Calculated properties

PBEsol gives a neutral indium-on-antimony antisite defect in ordered InAs₀.₅Sb₀.₅ (P4̄m2) (32-atom cell) a calculated highest occupied to lowest unoccupied eigenvalue gap of 0.000 eV.
r2SCAN gives a neutral missing tin atom (site 2 of 3) in ordered Sn₀.₃Ge₀.₆Si₀.₁ (Cm) (30-atom cell) a calculated highest occupied to lowest unoccupied eigenvalue gap of 0.000 eV.
HSE06@PBE predicts that carbon on the nitrogen site (site 1 of 4) in HfN₄Si₂ (Cc) (1 in 16) has a calculated highest occupied to lowest unoccupied eigenvalue gap of 1.611 eV and a maximum spin magnetic moment on a single atom of 0.188 μ_B.
PBE0@PBE gives N substituting for O (site 4 of 4) in GeSi3O8 (P2/m) (6.25% N) a calculated highest occupied to lowest unoccupied eigenvalue gap of 3.283 eV, a net spin magnetization integrated over the cell of 1 μ_B and a maximum spin magnetic moment on a single atom of 0.291 μ_B.
r2SCAN gives arsenic on the silicon site in α-strontium disilicide (1 in 16) a calculated highest occupied to lowest unoccupied eigenvalue gap of 0.000 eV.
WC predicts that fluorine on the oxygen site in tetragonal hafnia (25% F) has a calculated highest occupied to lowest unoccupied eigenvalue gap of 0.000 eV.
PBEsol gives indium on the silicon site (site 2 of 3) in ordered Ge₀.₇Si₀.₃ (Cm) (1 in 9) a calculated highest occupied to lowest unoccupied eigenvalue gap of 0.000 eV.
HSE06 gives Cu substituting for Cd in Mg4CdO5 (I4/m) (1 in 4) a calculated highest occupied to lowest unoccupied eigenvalue gap of 3.006 eV, a net spin magnetization integrated over the cell of 1 μ_B and a maximum spin magnetic moment on a single atom of 0.739 μ_B.
LDA gives AlSn7Te8 (Fmm2) (close pair) a calculated highest occupied to lowest unoccupied eigenvalue gap of 0.000 eV.
PBEsol predicts that germanium on the phosphorus site (site 2 of 5) in In₇N₂P₅ (Cm) (20% Ge) has a calculated highest occupied to lowest unoccupied eigenvalue gap of 0.000 eV.
r2SCAN+rVV10 predicts that scandium on the molybdenum site in ordered W₀.₅Mo₀.₅Te₂ (P6̄m2) (1 in 4) (remark: doubtful: the moment doesn't fit the electron count, so bands are partly filled on this k-mesh) has a calculated highest occupied to lowest unoccupied eigenvalue gap of 0.000 eV.
PBEsol predicts that CFTS (Cu₂FeSnS₄) (Fmm2) has a calculated highest occupied to lowest unoccupied eigenvalue gap of 0.000 eV.
PW91 predicts that Ge₃O₈Pb (Immm) has a calculated highest occupied to lowest unoccupied eigenvalue gap of 0.185 eV.
PBE predicts that iron on the molybdenum site in MoS₂Se₂W (P6̄m2) (1 in 4) has a calculated highest occupied to lowest unoccupied eigenvalue gap of 0.000 eV.
LDA predicts that a neutral indium-on-gallium antisite defect in GaIn₃S₂Se₂ (R3m) (under +2.4% of biaxial strain in the (0001) plane (on the ordered crystal's own axes), 32-atom cell) has a calculated highest occupied to lowest unoccupied eigenvalue gap of 0.120 eV.
PBE+D3(BJ) gives phosphorus on the sulfur site (site 3 of 3) in ordered MoS₀.₇₅Se₁.₂₅ (P3m1) (1 in 9) a calculated highest occupied to lowest unoccupied eigenvalue gap of 0.000 eV.
PBE gives Ge₇Si₄Sn₃ (Cm) a calculated highest occupied to lowest unoccupied eigenvalue gap of 0.067 eV.
AM05 gives ordered Sn₀.₂Si₀.₃Ge₀.₅ (Cm) a calculated highest occupied to lowest unoccupied eigenvalue gap of 0.071 eV.
HSE06 gives nitrogen on the oxygen site (site 2 of 3) in ordered Hf₀.₂₅Ti₀.₇₅O₂ (Cmmm) (12.5% N) a calculated highest occupied to lowest unoccupied eigenvalue gap of 1.882 eV, a net spin magnetization integrated over the cell of 1 μ_B and a maximum spin magnetic moment on a single atom of 0.548 μ_B.
LAK gives Al₃Ga₃N₂P₄ (Cm) a calculated highest occupied to lowest unoccupied eigenvalue gap of 0.151 eV.
revTPSS gives iodine on the selenium site (next to 3 Sn) in Se₈Sn₃Zr (P3̄m1) (6.25% I) a calculated highest occupied to lowest unoccupied eigenvalue gap of 0.000 eV.
rVV10 predicts that Fe substituting for Mo in 2H-MoS2 (P63/mmc) (1 in 8) (remark: doubtful) has a calculated highest occupied to lowest unoccupied eigenvalue gap of 0.057 eV.
vdW-DF-C09 gives Bi substituting for Mo in MoSe2 (P63/mmc) (under -3% of biaxial strain in the (0001) plane, 1 in 8) a calculated highest occupied to lowest unoccupied eigenvalue gap of 0.000 eV.
BLYP predicts that a neutral missing indium atom (site 4 of 4) in ordered InP₀.₂₅As₀.₇₅ (R3m) (32-atom cell) has a calculated highest occupied to lowest unoccupied eigenvalue gap of 0.000 eV.